First-principles data

Within r²SCAN molecular dynamics, the recoil ejection of AlF from the surface of initially bare Al(110), then modified (added F: 8.9 per nm²) (kick along the outward normal to the group AlF as a whole, which has 4 Al-F and 1 Al-Al bonds to the surface and whose Al lies 1.43 Å below the highest atom, 0.90 nm² cell at 0 K, one trajectory after a recoil of 11.63 eV) is found to have a highest force resisting detachment of AlF from the surface of 5.65 eV/Å, an upward displacement of the AlF at maximum restoring force of 0.86 Å, an angle between the AlF velocity and the surface normal at the moment of escape of 82 degrees, a lateral kinetic energy of AlF as it clears the surface of 0.99 eV, an E_kin (rot. + vib.) of the outgoing AlF as it escapes the surface of 0.05 eV and a kinetic energy in the slab upon escape of the AlF species of 2.35 eV.